Simulation summary

crystal	symmetry	case	method	ionization potential (IP) [eV]
SrCaSn intermetallic	Pnma, #62	(100)-oriented surface	r2SCAN	2.38
barium yttrium indium oxide (BaYInO₄)	Pca2₁, #29	(100)-oriented surface	r2SCAN	4.40
CaMgS2	R-3m	(10-14) surface	r2SCAN	5.29
barium cobalt oxide (Ba₂CoO₃)	Immm, #71	(001)-oriented surface	r2SCAN+rVV10	1.74